Compound & Space group & Theory & Calculated band gap [eV] & measured \\
\hline
Nb$_{2}$O$_{5}$ & C2/m, no. 12 & GW (G0W0@PBE) & 4.1 & Nb2O5 (amorphous): band gap 3.4 eV \\